Calculated properties

Compound, System, Method, Remark, Result
amorphous HfO2 with 6.7 OH per nm², "HfCl4 adsorbed on a full inhibitor layer of benzoic acid (bound by PhCOOH + OH* → C7H5O2* + H2O; 5.0 per nm²), 1.19 nm² cell, gas at 10 Pa", transition-state theory on r2SCAN+rVV10, not checked against measurements; one patch of a glass that a learned potential made; with estimated vibrations, "log10 of the equilibrium fractional coverage by the intact molecule, ignoring reactions (250 °C) -9.3"
TiN(100) (clean surface), "H2 adsorbed on a full inhibitor layer of 1,2,4-triazole (bound by triazole → C2H2N3* + ½ H2; 5.6 per nm²), in-plane cell area 1.78 nm², pressure of the gas 10 Pa", transition-state theory on optB88-vdW//r2SCAN+rVV10, r2SCAN+rVV10 missed its lab check on layers' densities and losses, "log10 of the equilibrium fractional coverage by the intact molecule, ignoring reactions (250 °C) -7.7"
clean Cu(100), "bis(ethylcyclopentadienyl)ruthenium adsorbed on a full inhibitor layer of (dimethylamino)trimethylsilane (bound by SiMe3(NMe2) → SiC5H14N* + ½ H2; 2.0 per nm²), surface cell area 1.01 nm²", optB88-vdW//r2SCAN+rVV10, not checked against measurements; crowded by its periodic images, molecular adsorption energy (negative if bound) -1.05 eV
a-Al2O3 slab with 7.2 surface OH per nm², "reaction [C6H5N]H* + MoO2(acac)2 → [C6H5N]MoO2(acac)* + Hacac (MoO2(acac)2 = bis(acetylacetonato)dioxomolybdenum) at a full inhibitor layer of aniline (bound by aniline + OH* → C6H6N* + H2O; 4.5 per nm²), surface cell area 1.11 nm²", optB88-vdW//r2SCAN+rVV10, "not checked against measurements; from a constrained structure, not a true saddle; one patch of a glass that a learned potential made; the slab has a lower form", transition-state energy (relative to the separated reactants) 3.70 eV
clean W(110), "reaction [C4H9S]* + AlCl3 → Cl* + [C4H9S]AlCl2* at a full inhibitor layer of butanethiol (bound by BuSH → C4H9S* + ½ H2; 6.1 per nm²), in-plane cell area 1.48 nm², pressure of the gas 10 Pa", transition-state theory on r2SCAN+rVV10, "not checked against measurements; from a constrained structure, not a true saddle; other bonds change too; the top may be a constrained point on the way into the layer; with estimated vibrations", "log10 of the net rate per site in s⁻¹, ignoring competing reactions (150 °C) -29.8; log10 of the net rate per site in s⁻¹, ignoring competing reactions (250 °C) -24.0; log10 of the net rate per site in s⁻¹, ignoring competing reactions (350 °C) -20.0"
a-SiO2 slab with 4.1 surface OH per nm², "reaction O-H* + MoCl5 → O-MoCl4* + HCl at a full inhibitor layer of octylphosphonic acid (bound by OctPO3H2 + OH* → PC8H18O3* + H2O; 4.1 per nm²), less one molecule per cell,, surface cell area 1.45 nm²", optB88-vdW//r2SCAN+rVV10, not checked against measurements; an unconfirmed saddle; one patch of a glass that a learned potential made; the reference layer relaxed to a lower form; the slab has a lower form, "transition-state energy (relative to the separated reactants) 0.32 eV; activation barrier (from the adsorbed state) 1.25 eV; shift of the transition-state energy by the inhibitor (inhibited less uninhibited surface, each at its best site) 0.95 eV"
bare Ru(0001), "bis(ethylcyclopentadienyl)ruthenium adsorbed on a full inhibitor layer of phenol (bound by phenol → C6H5O* + ½ H2; 2.5 per nm²), less one molecule per cell,, 1.57 nm² cell", rev-vdW-DF2//r2SCAN+rVV10, not checked against measurements, molecular adsorption energy (negative if bound) -0.88 eV
(0001)-oriented β-Si3N4 surface functionalized with chlorine at 6.0 atoms/nm² and NH at 6.0 groups/nm², "MoCl5 adsorbed, surface cell area 1.50 nm²", transition-state theory on optB88-vdW//r2SCAN+rVV10, not checked against measurements, log10 of the rate constant of molecular desorption in s⁻¹ (150 °C) 12.0; log10 of the rate constant of molecular desorption in s⁻¹ (250 °C) 12.9